Calculated properties

compound & space group & case & functional & remark & result \\
\hline
Ti3VO8 & P2/m & N_{O} (site 4 of 4), 1 in 32 & hybrid DFT (HSE06) & - & substitution energy 4.58 eV \\
cation-ordered orthorhombic zinc titanium nitride & - & In_{Ti}, 1 in 8 & DFT (LDA) & doubtful & net spin moment of the cell 0.003 μB; largest spin moment on one atom 0.001 μB \\
MgHgSn2As4 & I-4 & Bi substituting for Sn (site 1 of 2), 1 in 8 & DFT (r2SCAN) & - & lattice constant a 6.139 Å; lattice constant c 12.07 Å; mean distance from the doped site to its 4 nearest neighbours 2.788 Å; change in volume per atom 1.333 % \\
MgSc2Pd4Sn & R-3m & (11-20) surface, 11.4 Å film & hybrid DFT (HSE06) & doubtful: it includes the strain energy of another functional's geometry & surface energy 1.24 J/m² \\